{"formula": "cubic Cs2LiBiF6", "sg": "Fm-3m, #225", "case": "gap: HSE06, wavelength: 589, thickness: 500", "xc": "r²SCAN with independent particles and HSE06's gap, at long wavelengths", "independent-particle refractive index in the long-wavelength limit": 1.64, "Δn(ω→0) in the IPA": 0.000}
{"formula": "tetragonal Cd2GeSiAs4", "sg": "I-4, #82", "case": "gap: HSE06, wavelength: 827, thickness: 500", "xc": "r²SCAN+rVV10 with independent particles and HSE06's gap, at long wavelengths", "independent-particle refractive index in the long-wavelength limit": 3.42, "Δn(ω→0) in the IPA": 0.020}
{"formula": "orthorhombic Zn2GaSbN4", "sg": "Pmn2_1, #31", "case": "gap: HSE06, wavelength: 589, thickness: 500", "xc": "r²SCAN+D4 with independent particles and HSE06's gap, at long wavelengths", "independent-particle refractive index in the long-wavelength limit": 2.39, "Δn(ω→0) in the IPA": 0.035}
{"formula": "K2P2S6", "sg": "Immm", "case": "gap: HSE06, wavelength: 589, thickness: 500", "xc": "r²SCAN+rVV10 with independent particles and HSE06's gap, at long wavelengths", "independent-particle refractive index in the long-wavelength limit": 2.11, "Δn(ω→0) in the IPA": 0.208}
{"formula": "orthorhombic Tl2InBr3", "sg": "Cmcm, #63", "case": "gap: HSE06, wavelength: 490, thickness: 500", "xc": "r²SCAN+rVV10 with independent particles and HSE06's gap, at long wavelengths", "independent-particle refractive index in the long-wavelength limit": 2.44, "Δn(ω→0) in the IPA": 0.144}
{"formula": "anti-Ruddlesden–Popper Ca4As2O", "case": "gap: HSE06, wavelength: 589, thickness: 500", "xc": "r²SCAN with independent particles and HSE06's gap, at long wavelengths", "independent-particle refractive index in the long-wavelength limit": 2.60, "Δn(ω→0) in the IPA": 0.082}
{"formula": "monoclinic K2HfS3", "sg": "C2/m, #12", "case": "gap: HSE06, wavelength: 589, thickness: 500", "xc": "r²SCAN with independent particles and HSE06's gap, at long wavelengths", "independent-particle refractive index in the long-wavelength limit": 2.22, "Δn(ω→0) in the IPA": 0.078}
{"formula": "monoclinic Sr2NiH4", "sg": "C2/c, #15", "case": "gap: HSE06, wavelength: 480, thickness: 500", "xc": "r²SCAN with independent particles and HSE06's gap, at long wavelengths", "independent-particle refractive index in the long-wavelength limit": 2.33, "Δn(ω→0) in the IPA": 0.061}
{"formula": "KLiP2O6", "sg": "C2", "case": "gap: HSE06, wavelength: 589, thickness: 500", "xc": "r²SCAN with independent particles and HSE06's gap, at long wavelengths", "independent-particle refractive index in the long-wavelength limit": 1.53, "Δn(ω→0) in the IPA": 0.025}
{"formula": "triclinic K6Mn7Sb3O18", "sg": "P-1, #2", "case": "gap: HSE06, wavelength: 589, thickness: 500", "xc": "r²SCAN+U with independent particles and HSE06's gap, at long wavelengths", "independent-particle refractive index in the long-wavelength limit": 1.83, "Δn(ω→0) in the IPA": 0.088}
{"formula": "spinel MgSc2Se4", "case": "gap: G0W0, wavelength: 480, thickness: 500", "xc": "r²SCAN+rVV10 with independent particles and G0W0's gap, at long wavelengths", "independent-particle refractive index in the long-wavelength limit": 2.43, "Δn(ω→0) in the IPA": 0.000}
{"formula": "monoclinic Li2CrVO4", "sg": "C2/m, #12", "case": "gap: own, wavelength: 589, thickness: 500", "xc": "r²SCAN+U with independent particles and r²SCAN+U's gap, at long wavelengths", "independent-particle refractive index in the long-wavelength limit": 2.25, "Δn(ω→0) in the IPA": 0.428}